* KLiNb2O6 [R3]: MACE-MPA-0+D3(BJ) (machine-learned potential) lowest optical phonon at the zone centre (negative if imaginary) 74.54 cm⁻¹
* tetragonal PtCu [P4mm, tetragonal], -4.5% [100] uniaxial strain: DFT (LDA) density of states within about 0.2 eV of the Fermi level 0.730 states/eV per atom, uniaxial stress, positive in tension -12.24 GPa
* Ge3Si3N8 [Pm], -0.5% biaxial strain in the (100) plane: HSE06@PBE theoretical smallest direct gap 4.949 eV
* orthorhombic GaAl5As6 [Pmm2, orthorhombic]: PET-OMAD-S (machine-learned potential) volume 22.9 Å³ per atom
* Ni2P2S3Se3 [R3]: rev-vdW-DF2 largest spin moment on one atom 0.966 μB
* monoclinic MgZnSi2N4 [P2_1, monoclinic]: DFT-PBEsol electron effective mass 0.35 electron masses
* tetragonal Ga5PSb4 [P4/mmm, tetragonal], under 1.5 GPa pressure: DFT-r2SCAN lattice constant a 3.588 Å, density 6.800 g/cm³, mean distance to the nearest neighbour 2.930 Å, change in volume -2.546 %
* Ge2PBr, free-standing 2D crystal, biaxial in-plane strain ε = -2%: HSE03 electron affinity 4.07 eV